formula; space group; case; functional; remark; result
(010) MnRh6Al5 surface; Cmmm; 6.3 Å thick film; LDA; -; "density of electronic states g(E) within roughly 0.2 eV on either side of the Fermi level 0.649 states/eV per atom; largest atomic spin magnetic moment 3.327 μB"
ordered Ba0.5Ca0.5Au5; Pmmm; neutral Au monovacancy (site 1 of 5), 24-site supercell, all Δμ = 0 relative to the elemental phases; PBEsol; -; defect formation enthalpy ΔHf 0.73 eV
ordered ScTe0.5Se0.5; R3m; I on the Te site, on 1 of 7 sublattice sites; vdW-DF3-opt2; -; density of electronic states g(E) within roughly 0.4 eV on either side of the Fermi level 0.607 states/eV per atom
(10-10) ordered Ba0.5Sr0.5 surface; P-3m1; 11.0 Å thick film; LDA; doubtful: it includes the strain energy of another functional's geometry; surface energy per unit area 0.39 J m⁻²
Cr2Rh5; C2/c; -; r2SCAN+rVV10; doubtful: it includes the strain energy of another functional's geometry; heat of formation -0.01 eV atom⁻¹
(100) Ta3Pd surface; Cmmm; 8.6 Å thick film; r2SCAN+SOC; -; surface energy per unit area 2.75 J m⁻²
(110) Pd5AgZn4 surface; P4/mmm; 8.2 Å thick film; HSE06; doubtful: it includes the strain energy of another functional's geometry; surface energy per unit area 1.26 J m⁻²
InGa6As7; Cm; P on the As site (site 5 of 7), on 1 of 21 sublattice sites; HSE06; -; "computed largest gap near EF 0.941 eV; computed occupied-unoccupied gap 0.941 eV"
(110) Ba4SbS2 surface; Cmcm; 8.9 Å thick film; PBEsol; -; surface energy per unit area 0.52 J m⁻²
(100) BaPt4In6 surface; I-42m; 10.6 Å thick film; r2SCAN+D3(BJ)-ATM; -; workfunction 4.21 eV
(110) Ba3Mg4La surface; P4/mmm; 14.6 Å thick film; r²SCAN; -; surface energy per unit area 0.52 J m⁻²
Cu2ZnGeTe4; I-4; Cr on the Ge site, on 1 of 4 sublattice sites; PBEsol; -; computed occupied-unoccupied gap 0.000 eV